amorphous WO3 with 4.1 OH per nm² (a model of tungsten's native oxide) versus amorphous Si3N4 with 4.3 NH2 and 4.3 NH per nm², initial uptake of bis(acetylacetonato)dioxomolybdenum with no inhibitor, precursor pressure at the surface 10 Pa by transition-state theory on r2SCAN+rVV10 (no better than guessing on published processes) (remark: this method missed its lab check on sticking probabilities; first steps on ideal surfaces, not a film's selectivity; one patch of a glass that a learned potential made; the slab has a lower form; this approach missed its lab check on selectivity; uptake on Si3N4 may be too low; uptake on oxidised W is rough) → log10 of the uptake rate on oxidised W over that on Si3N4 at 250 °C -0.7
amorphous HfO2 with 6.7×10¹⁴ OH/cm², reaction O-H* + HfCl4 → O-HfCl3* + HCl at a full inhibitor layer of butanoic acid (bound by nPrCOOH + OH* → C4H7O2* + H2O; 5.0 per nm²), at a gas pressure of 10 Pa, in a 1.19 nm² simulation cell by transition-state theory on rev-vdW-DF2//r2SCAN+rVV10 (remark: not checked against measurements; a lower path may exist; from a constrained structure, not a true saddle; one patch of a glass that a learned potential made; with estimated vibrations) → lg(k/s⁻¹) for the reaction starting from the adsorbed state, 250 °C -20.2
Mo(110)-(2×1)-O (0.5 ML, threefold hollow sites), reaction [C4H9S]* + MoO2Cl2 → Cl* + [C4H9S]MoO2Cl at a full inhibitor layer of butanethiol (bound by BuSH → C4H9S* + ½ H2; 5.0 per nm²), less one molecule per cell,, at a gas pressure of 10 Pa, in a 1.82 nm² simulation cell by transition-state theory on rev-vdW-DF2//r2SCAN+rVV10 (remark: not checked against measurements; from a constrained structure, not a true saddle; the products lie above the transition state; the reference layer relaxed to a lower form; the separated products may be too high; the top may be a constrained point on the way into the layer; with estimated vibrations) → log10 of the net rate per site in s⁻¹ at 250 °C, for this reaction in the absence of competing ones -2.3, log10 of the net rate per site in s⁻¹ at 400 °C, for this reaction in the absence of competing ones -0.6, log10 of the net rate per site in s⁻¹ at 550 °C, for this reaction in the absence of competing ones 0.4
bare Ir(111), MoO2Cl2 adsorbed on a full inhibitor layer of aniline (bound by aniline → aniline*; 1.3 per nm²), 1.59 nm² cell by transition-state theory on r2SCAN+rVV10 (remark: not checked against measurements; with estimated vibrations) → Arrhenius E_a for molecular desorption at 400 °C 2.78 eV, log10(A_des / s⁻¹) for molecular desorption at 400 °C 17.9, log10 of the molecular desorption rate constant in s⁻¹ at 250 °C -8.9, log10 of the molecular desorption rate constant in s⁻¹ at 400 °C -2.9, log10 of the molecular desorption rate constant in s⁻¹ at 550 °C 0.9
non-crystalline Al2O3 with an areal fluorine density of 7.2 atoms nm⁻², reaction [C6H6N]H* + Ru(EtCp)2 → [C6H6N]Ru(EtCp)* + EtCpH (Ru(EtCp)2 = bis(ethylcyclopentadienyl)ruthenium) at a full inhibitor layer of aniline (bound by aniline → aniline*; 0.9 per nm²), A = 1.11 nm² per cell by r2SCAN+rVV10 (remark: an unconfirmed saddle; one patch of a glass that a learned potential made; the slab has a lower form) → H–C distance between the reacting atoms in the transition state 1.11 angstrom, Ru–N distance between the reacting atoms in the transition state 3.20 angstrom, N–H distance between the reacting atoms in the transition state 2.24 angstrom, reacting Ru-C distance at the transition state, shortest of 5 2.18 angstrom, d(Ru–C)_TS, longest of 5 reacting pairs 2.42 angstrom
amorphous SiO2 with 4.1 OH per nm², reaction O-H* + HfCp(NMe2)3 → O-Hf(C5H5)(NMe2)2* + HNMe2 (HfCp(NMe2)3 = (cyclopentadienyl)tris(dimethylamido)hafnium) at a full inhibitor layer of (dimethylamino)dimethyl(octyl)silane (bound by SiMe2(nOct)(NMe2) + H* → SiC10H23* + C2H7N; 2.8 per nm²), less one molecule per cell,, 1.45 nm² cell, gas at 10 Pa by transition-state theory on ωB97M-V//r2SCAN+rVV10 (remark: not checked against measurements; an unconfirmed saddle; one patch of a glass that a learned potential made; the reference layer relaxed to a lower form; the separated products may be too high; the slab has a lower form; with estimated vibrations) → log10 of the net rate per site in s⁻¹ at 150 °C, for this reaction in the absence of competing ones -5.1, log10 of the net rate per site in s⁻¹ at 250 °C, for this reaction in the absence of competing ones -5.3, log10 of the net rate per site in s⁻¹ at 350 °C, for this reaction in the absence of competing ones -5.4
amorphous Si3N4 with 4.3×10¹⁴ cm⁻² NH2 and 4.3×10¹⁴ cm⁻² NH, reaction N-H* + Ru(EtCp)(NC4H4) → N-Ru(EtCp)* + pyrrole (Ru(EtCp)(NC4H4) = (ethylcyclopentadienyl)(pyrrolyl)ruthenium), at a gas pressure of 10 Pa, in a 1.16 nm² simulation cell by transition-state theory on optB88-vdW//r2SCAN+rVV10 (remark: r2SCAN+rVV10 missed its lab check on sticking probabilities; an upper limit; its edge-sharing tetrahedra may be unusually reactive; one patch of a glass that a learned potential made; the slab has a lower form) → log10 of the net rate per site in s⁻¹ at 150 °C, for this reaction in the absence of competing ones -2.4, log10 of the net rate per site in s⁻¹ at 250 °C, for this reaction in the absence of competing ones -2.2, log10 of the net rate per site in s⁻¹ at 350 °C, for this reaction in the absence of competing ones -2.1, log10 of the net rate per site in s⁻¹ at 450 °C, for this reaction in the absence of competing ones -2.1
Pt(111) (clean surface), reaction C5H14NSi* → CH2* + C4H12NSi* at a full inhibitor layer of (dimethylamino)trimethylsilane (bound by SiMe3(NMe2) → SiC5H14N* + ½ H2; 1.8 per nm²), A = 1.67 nm² per cell by rev-vdW-DF2//r2SCAN+rVV10 (remark: r2SCAN+rVV10 missed its lab check on layers' densities and losses) → activation energy barrier 0.70 eV
Cu(111) (clean surface), reaction Co(CO)3(NO) → Co(CO)3* + NO* at a full inhibitor layer of aniline (bound by aniline → C6H6N* + ½ H2; 5.4 per nm²), at a gas pressure of 10 Pa, in a 1.48 nm² simulation cell by transition-state theory on r2SCAN+rVV10 (remark: not checked against measurements; a structure isn't fully relaxed; a surface atom is drawn up, over an unknown barrier; from a constrained structure, not a true saddle; the final products' energy is unknown; with estimated vibrations) → log10 of the net rate per site in s⁻¹ at 150 °C, for this reaction in the absence of competing ones -64.8, log10 of the net rate per site in s⁻¹ at 250 °C, for this reaction in the absence of competing ones -52.5, log10 of the net rate per site in s⁻¹ at 350 °C, for this reaction in the absence of competing ones -44.1
bare TiN(100), reaction MoCl5 → MoCl4* + Cl* at a full inhibitor layer of octylphosphonic acid (bound by OctPO3H2 → PC8H18O3* + ½ H2; 5.0 per nm²), 1.78 nm² cell, gas at 10 Pa by transition-state theory on optB88-vdW//r2SCAN+rVV10 (remark: not checked against measurements; a product has no bond to the surface, and might desorb; an unconfirmed saddle; with estimated vibrations) → lg(k_rev/s⁻¹), T = 400 °C -0.6
Ru(0001) (clean surface), reaction HfCl4 → HfCl3* + Cl* at a full inhibitor layer of ethanol (bound by EtOH → C2H5O* + ½ H2; 5.7 per nm²), at a gas pressure of 10 Pa, in a 1.57 nm² simulation cell by transition-state theory on rev-vdW-DF2//r2SCAN+rVV10 (remark: not checked against measurements; a higher saddle may lie on the way; from a constrained structure, not a true saddle; the inhibitors move aside, over an unknown barrier; the top may be a constrained point on the way into the layer; with estimated vibrations) → lg(k/s⁻¹) for the reaction starting from the adsorbed state, 250 °C 5.8
hydroxylated ZrO2(-111) in the monoclinic phase, with 4.5 bridging OH/nm², reaction Ru(acac)3 → RuC15H21O6* (in which its C bonds to the surface's O; Ru(acac)3 = tris(acetylacetonato)ruthenium), at a gas pressure of 10 Pa, in a 1.33 nm² simulation cell by transition-state theory on r2SCAN+rVV10 (remark: this method missed its lab check on sticking probabilities; a lower, reacted state exists; crowded by its periodic images) → log10 of the pre-exponential factor for the reaction from the adsorbed state in s⁻¹ at 250 °C 11.5, lg(k/s⁻¹) for the reaction starting from the adsorbed state, 250 °C 6.5